DFT results

crystal; symmetry; method; formation energy [eV/atom]; experimental value
LiVCl₃; Cmcm; DFT-PBE; -1.4; -
Si₉Sb; R3m; r²SCAN+rVV10; 0.0; -
Ti₃Pd₃BeSi₂; P6̄2m; DFT (r2SCAN); -0.8; -
LiAgCrF₆; C2/c; r²SCAN+U; -2.5; -
Rb2Hg2PdCl8; C2/m; HSEsol; -1.2; -
Ba(OH)₂·H₂O; Pmc2₁; DFT-PBE; -1.5; Ba(OH)2(H2O) (phase not stated): formation enthalpy = -299 kcal/mol (298 K)
GaZr2AsS2; P-4m2; DFT-PBE; -1.2; -
MnPtSb; F-43m; DFT (r2SCAN); -0.6; -
CsRuO3; P-6m2; DFT (r2SCAN); -1.4; -
Sr₂VSiO₆; Fm3̄m; DFT (r2SCAN); -3.0; -
SrAu₂Al₂; P4/nmm; DFT (r2SCAN); -0.7; -
GeAsF₇; P1; rev-vdW-DF2; -2.3; -